Calculated properties

We ran r2SCAN+rVV10 on a surface Zr atom (bonded to 6 O, and to O of the adsorbate; 1.6 Å below the adsorbate-free surface's top heavy atom) beside intact adsorbed butanal on hydroxylated monoclinic ZrO2(-111), with 4.5 bridging OH per nm² (coverage 0.75 per nm²) (remark: a bond of the surface opens) and found that its shortest bond length Zr-O is 2.09 Å, its longest bond length Zr-O is 2.35 Å and its bond length Zr-O (to the adsorbate) is 2.05 Å.